| Formula | Space group | Case | Functional | Remark | ν_harm [1/cm] |
|---|---|---|---|---|---|
| wurtzite GaN | P63mc | Be on Ga's site next to interstitial F, charge -1, Cs symmetry, local vibrational mode: the 6th highest of 7, in a phonon gap | r2SCAN | its lab check passed, but had no case like this | 483 |